r2SCAN meta-GGA predicts that NbCd₃ (space group Pm-3m, cubic) has an unscreened Drude plasma energy of 3.91 eV, a lowest plasmon energy ħω_pl of 11.82 eV, a solar absorptivity of the opaque material of 54 %, a visible transmittance T_vis at a film thickness of 10 nm of 29 % and a mean imaginary part of the interband dielectric function from 800 to 2500 nm of 18.
r2SCAN+U gives NaBi2MnO6 (space group R3) a conduction-band effective mass of 4.10 mₑ.
r2SCAN+rVV10 gives Ca5Sn2As6 (space group Pbam) a distance between the nearest tin and arsenic atoms of 2.58 Å and a distance between the nearest calcium and arsenic atoms of 2.96 Å.
HSE06 hybrid DFT gives LiBiMnBr₆ (space group P-31c, trigonal) a calculated smallest direct band-gap energy E_g,dir of 4.21 eV and a calculated electronic band gap E_g with SOC included of 3.13 eV.
r2SCAN meta-GGA predicts that SrLaCuGe₃ (space group Fmmm, orthorhombic) has a mean Bader effective charge Q_B of Sr of 1.37 e, a mean Bader effective charge Q_B of La of 1.48 e, a mean Bader effective charge Q_B of Cu of -0.38 e and a mean Bader effective charge Q_B of Ge of -0.82 e.
r2SCAN+rVV10 gives Na₂Y₂PaS₆ (space group C2/m, monoclinic) a magnetic moment per atom of 0.09 μ_B/atom.
r2SCAN meta-GGA predicts that MgMo2Si2 (space group P4/mbm) has a small-sphere absorption in water over the 400–700 nm range of 9.0 μm²/μm³ and a small-sphere absorption in water over the 700–1350 nm range of 1.9 μm²/μm³.
r2SCAN meta-GGA predicts that 24R-SiC has a stiffness coefficient c11 of 523 GPa, a stiffness coefficient c12 of 109 GPa, a stiffness coefficient c13 of 52.0 GPa, a stiffness coefficient c33 of 575 GPa, a stiffness coefficient c44 of 176 GPa and a stiffness coefficient c14 of -14.1 GPa.
r2SCAN meta-GGA gives CaZnAl (space group Pnma, orthorhombic) a mean Bader effective charge Q_B of Ca of 1.33 e, a mean Bader effective charge Q_B of Zn of -1.31 e and a mean Bader effective charge Q_B of Al of -0.03 e.
r2SCAN+rVV10 gives C₁₂H₂₅Cl₃CuN₄ (space group R3, rhombohedral) a C 2p orbital occupancy per atom of 2.9, a carbon 2p band centre (filled states only, valence band top at zero) of -5.69 eV, a Cl 3p orbital occupancy per atom of 5.7 and a chlorine 3p band centre (filled states only, valence band top at zero) of -1.61 eV.
r2SCAN+rVV10 gives PbInBr₂F (space group Pmmn, orthorhombic) an energy above the convex hull of 80 meV atom⁻¹, an E_coh of 3.27 eV per atom, a density of 5.80 g/cm3 and a DFT+SOC formation energy of -1.282 eV per atom.
r2SCAN+rVV10 gives Rb3CeBi3S8 (space group R-3m) an E_form of -1.15 eV per atom.
r2SCAN+rVV10 gives Rb₄TlLa₃S₈ (space group R-3m, rhombohedral) a hole effective mass m_h* in the (001) plane of 1.6 mₑ and a hole effective mass along [001] of 4.9 mₑ.
r2SCAN meta-GGA gives RaCuSF (space group P4/nmm) a calculated band gap of 1.81 eV.
r2SCAN meta-GGA gives CaNiCuAl (space group R3m, rhombohedral) an E_form of -0.32 eV per atom.
r2SCAN meta-GGA predicts that CaAuAl4 (space group Cmcm) has a B_0 of 80 GPa.
r2SCAN+rVV10 gives Tl₂AgCdBr₅ (space group Cmc2₁, orthorhombic) an E_form of -0.86 eV per atom.
r2SCAN+rVV10 predicts that Pb₃(AsO₄)Br₃ (space group R3m, rhombohedral) has an E_form of -1.29 eV per atom.
r2SCAN + spin-orbit coupling gives Cs4Mg3F10 (space group Cmce) a hole-band spin splitting of 0.00 meV, a valence-band spin-splitting constant of 0.00 eV Å, a spin-splitting energy ΔE (CB) of 0.00 meV and a spin-splitting parameter α of the conduction band of 0.00 eV Å.
r2SCAN meta-GGA gives Cs3Ba(AsO4)2 (space group C2/m) an absolute difference between majority- and minority-spin VBM energies of 0.08 eV and an opposite-spin conduction band edge above the CBM of 3.54 eV.
r2SCAN meta-GGA gives ZrMnRu₂ (space group P4/mmm, tetragonal) a rigidity modulus of 98.1 GPa, a Young's modulus of 251 GPa, a Poisson's ratio (μ) of 0.28, a density of 9.36 g/cm3, an inverse volume compressibility of 191 GPa and a universal elastic anisotropy index of 0.07.
r2SCAN+rVV10 shifted to the HSE06 gap predicts that BaHoAgSe₃ (space group Cmcm, orthorhombic) has a long-wavelength index of refraction of 2.57, a high-frequency dielectric constant of 6.60, a 589 nm refractive index of 2.77, a long-wavelength refractive-index anisotropy of 0.056, a refractive-index anisotropy at 589 nm of 0.090 and a direct absorption onset at α = 1 μm⁻¹ of 2.46 eV.
r2SCAN meta-GGA predicts that Dy5Ni2In4 (space group Pbam) has a stiffness coefficient c44 of 45.8 GPa, a stiffness coefficient c55 of 54.4 GPa and a stiffness coefficient c66 of 43.4 GPa.
r2SCAN meta-GGA gives BiP₅ (space group P2₁/m, monoclinic) a Bi 6s orbital occupancy per atom of 1.9, a band center ε_6s − E_F of occupied Bi states of -11.22 eV, a Bi 6p orbital occupancy per atom of 2.5, a band center ε_6p − E_F of occupied Bi states of -4.20 eV, a P 3p orbital occupancy per atom of 3.4 and a band center ε_3p − E_F of occupied P states of -4.58 eV.
r2SCAN meta-GGA predicts that YGaSn (space group P3m1) has a g(E_F) of 0.049 per eV per atom.
r2SCAN meta-GGA gives Mg₈PdGa₂ (space group C2/m, monoclinic) a mean Bader effective charge Q_B of Mg of 1.41 e, a mean Bader effective charge Q_B of Pd of -4.51 e and a mean Bader effective charge Q_B of Ga of -3.37 e.
r2SCAN meta-GGA predicts that LaZn₃Ga₂ (space group C2/m, monoclinic) has a mean Bader effective charge Q_B of La of 1.43 e, a mean Bader effective charge Q_B of Zn of -0.11 e and a mean Bader effective charge Q_B of Ga of -0.56 e.
r2SCAN+U gives Ca₂TiTaO₆ (space group P2₁/m, monoclinic) a rigidity modulus of 91.1 GPa, a Young's modulus of 232 GPa, a Poisson's ratio (μ) of 0.27, a density of 5.64 g/cm3, an inverse volume compressibility of 169 GPa and a universal elastic anisotropy index of 0.19.
r2SCAN meta-GGA predicts that ZrTi2Cu (space group Immm) has a Zr 4d orbital occupancy per atom of 3.3, a band center ε_4d − E_F of occupied Zr states of -1.73 eV, a Ti 3d orbital occupancy per atom of 2.9, a band center ε_3d − E_F of occupied Ti states of -1.20 eV, a Cu 3d orbital occupancy per atom of 9.6 and a band center ε_3d − E_F of occupied Cu states of -3.51 eV.
r2SCAN meta-GGA gives Sr₅Mg₄Ag (space group P4/mmm, tetragonal) an interband part of Im ε(ω) at a photon energy of 3 eV of 4.9 and an interband part of Im ε(ω) at a photon energy of 5 eV of 1.8.
r2SCAN meta-GGA predicts that Ba₆Zn₅Ga (space group Cmmm, orthorhombic) has a visible transmittance T_vis at a film thickness of 10 nm of 34 %, an energy width ΔE of the hyperbolic window of 0.00 eV and a mean imaginary part of the interband dielectric function from 800 to 2500 nm of 26.
r2SCAN meta-GGA gives EuNi₂Si₂N (space group I4/mmm, tetragonal) an E_form of -0.89 eV per atom.